Calculated properties

the reaction H2* + F* → HF* + H* on Mo(110) precovered with 7.1 F per nm², 1.12 nm² cell / harmonic transition-state theory on optB88-vdW//rev-vdW-DF2 (remark: the same calculation in rev-vdW-DF2 missed its lab check on clean surfaces' barriers; the layer rearranges into a higher form than its reference, and a lower one may exist; an adsorbed state may be short-lived) / log10 kb (s⁻¹ per site, unit coverages) at 300 °C 10.5